- ReSeTe (P63mc), on the lattice of WSeTe: PBE+D3(BJ) calculated energy gap 0.00 eV
- Pd4HfSi (Pmmn): WC DOS within ~0.4 eV of EF 0.443 states/eV per atom
- Sr2FeOsO6 (P4/mmm, #123): DFT-PBE lattice parameter along the a axis 5.677 Å, cell length c 3.854 Å, calculated density 6.915 g/cm3, nearest-neighbor distance averaged over all atoms 2.120 Å
- CdZnS2 (P3m1, #156): MACE-MPA-0+D3(BJ) (machine-learned potential) average volume per atom 22.3 Å³/atom
- alpha-NaAlO2: GW (G₀W₀@PBEsol) calculated energy gap 7.36 eV
- Al3PSb2 (Imm2): PET-OMat-S (machine-learned potential) Hill shear modulus 33.09 GPa, E_Hill 83.26 GPa, Poisson's ratio νH in the Hill approximation 0.258, theoretical Vickers hardness (Hv, empirical model) 4.997 GPa, longitudinal sound velocity vl (polycrystalline) 5.246 km s⁻¹, shear sound speed (polycrystalline) 2.996 km s⁻¹
- TaNbO5 (Cm, #8): DFT (LDA) (remark: doubtful: it includes the strain energy of another functional's geometry) total energy with respect to the C2/m configuration with 0% unlike-atom pairs 1.188 meV per atom
- TiCoCuNi (P4mm, #99), same cell size and shape as TiCoCuAl: DFT-PBEsol nearest-neighbor distance averaged over all atoms 2.490 Å, Ni-site bond length averaged over the 13 nearest neighbours 2.626 Å
- InS (Pnnm, #58): DFT-PBE formation energy per atom -0.50 eV per atom; vs measured: formation enthalpy -33 kcal/mol (298 K)
- Cr3Si-type Nb3Rh: DFT-PBEsol lattice parameter along the a axis 5.105 Å, calculated density 9.524 g/cm3, nearest-neighbor distance averaged over all atoms 2.628 Å, shortest Nb–neighbor distance in the first coordination shell 2.553 Å, maximum distance from Nb to its first-shell neighbors 3.126 Å; vs measured: a = 5.115 Å (A15, quenched from 1000 C, X-ray diffraction)
- BaPbSn2O6 (P4/mmm, #123), under biaxial strain of -0.8% in the (001) plane: DFT-PBE calculated energy gap 0.82 eV
- CaSc2ZrO6 (P21/c, #14): hybrid DFT (HSE06) calculated energy gap 4.87 eV
- HfWSe4, sheet: DFT (r2SCAN) (remark: doubtful) electron work function 4.97 eV
- MgCdZnTe3 (P3m1): DFT (LDA) CBM effective mass 0.09 m_e
- NaLi7O4 (P-43m, #215): MACE-MPA-0 (machine-learned potential) average volume per atom 9.2 Å³/atom
- Sn2CO6 (C222, #21): revPBE CBM effective mass 0.41 m_e